DFT results

crystal  symmetry  case  method  result
rhombohedral Pb3Sn2S4Se  R3m  (11-20) surface, film thickness 8.5 Å  PET-MAD-S 1.6 (machine-learned potential)  surface energy per unit area 0.19 J/m^2
tetragonal Hf2ZrCN2  I4/mmm  (001) surface, film thickness 13.9 Å  DFT-PBE  density of states within about 0.2 eV of the Fermi energy 0.261 states/eV per atom
trigonal ordered ZnS0.75Se0.25  P3m1  -  DFT (LDA)  unit cell dimension a 3.793 angstrom; lattice parameter c 12.47 angstrom
orthorhombic Zn3SO2  Cmc2_1  -  DFT-PBEsol  atomic volume 13.8 Å3/atom